Calculated properties

β-VAg3O4 / DFT-r2SCAN / mass per unit volume: 5.99 g/cc / decomposition energy (negative if stable): 38 meV atom⁻¹